{"compound": "La2GaSb4", "space_group": "#115", "system": "neutral interstitial B, 28-atom cell, from the pure elements", "method": "r2SCAN", "ΔEf [eV]": 2.88}
{"compound": "Sr3NbTi2O9", "space_group": "#164", "system": "neutral Ti antisite on the Sr site (site 2 of 2), 30-atom cell", "method": "PBEsol", "density of states N(E) averaged over approximately EF ± 0.4 eV [states/eV per atom]": 0.265}